monoclinic HfO2, Mg_{Hf}, net spin 1 μB at charge -1 and 0 μB at charge -2 by r²SCAN (remark: one charge is never the lowest (negative U)) => configuration coordinate displacement ΔQ for the -1/-2 transition 2.43 amu^½ Å, largest single-atom relaxation between charge states -1 and -2 0.13 angstrom
β-N4Si3, V_{N}–Si_{N} pair, on the N site with 3 Si neighbours at a mean 1.74 Å and the N site with 3 Si neighbours at a mean 1.74 Å, net spin 0 μB at charge -2 and 1 μB at charge -3 by DD-r2SCAN => configuration coordinate displacement ΔQ for the -2/-3 transition 1.57 amu^½ Å, largest single-atom relaxation between charge states -2 and -3 0.14 angstrom
diamond cubic Si (space group Fd-3m), Ga on Si's site next to a vacancy of Si, net spin 0 μB at charge +1 and 1 μB at charge 0 by r²SCAN => configuration coordinate displacement ΔQ for the +1/0 transition 2.37 amu^½ Å, largest single-atom relaxation between charge states +1 and 0 0.23 angstrom